DFT results

## CH2CHCHCH2O adsorbed on the Ru(10-15) surface
rev-vdW-DF2 results
shortest C-Ru distance (adsorbate C, surface Ru): 2.12 Å
shortest O-Ru distance (adsorbate O, surface Ru): 1.90 Å
maximum C–C bond distance in the adsorbate: 1.52 Å
r(C–O) within the adsorbate: 1.43 Å